| Compound | Symmetry | Case | Theory | Remark | Result |
|---|---|---|---|---|---|
| orthorhombic TiPtSi(010) slab | Pnma | 9.5 Å film | HSEsol | - | work function 4.83 eV |
| SnGeS4 | P2/m | - | PBE+D3 | doubtful: it includes the strain energy of another functional's geometry | formation energy -0.38 eV per atom |
| trigonal ZnO | P3m1 | - | LDA | - | lattice constant a 3.198 Å; lattice constant c 5.167 Å |
| monoclinic WP2(100) slab | C2/m | 7.4 Å film | PBE | - | work function 4.72 eV |
| AgCuAs2S2 | Pmn21 | (100) surface, 3.8 Å film | PBEsol | - | surface energy 0.37 J/m² |
| PtCu4 | R-3m | - | PET-OMat-S (machine-learned potential) | - | lowest optical phonon at the zone centre (negative if imaginary) 54.40 cm⁻¹ |
| rhombohedral Sn4GeSeTe4 | R3m | - | r2SCAN | - | volume 31.0 Å³ per atom |
| HfSnSi2O8 | I-4m2 | Sb substituting for Sn, 1 in 4 | PET-OMat-S (machine-learned potential) | - | substitution energy 1.55 eV |